Computed values

HISS gives MgInZr8Ag2 (space group I4/mmm) a volume per atom of 22.2 A^3/atom.
PBEsol gives In4AuSbAs4 (space group Imm2) a vt (polycrystal) of 1.408 km/s and a Debye temperature from elastic constants of 155.4 K.
PBEsol gives In3SbTe2 (space group P-3m1, No. 164) an electronic density of states near the Fermi level (within about 0.2 eV) of 0.303 states/eV per atom, an orientationally averaged unscreened plasma frequency of 5.694 eV, an unscreened plasma energy in the basal plane of 5.676 eV, a bare c-axis plasma frequency ωp,c of 5.732 eV, an orientationally averaged ρλ figure of merit of 17.73 10⁻¹⁶ Ω m² and a basal-plane ρλ of 17.61 10⁻¹⁶ Ω m².
PBEsol predicts that In2Zn (space group I4/mcm, No. 140) has a lowest optical phonon frequency at Γ (imaginary shown as negative) of 53.40 cm-1.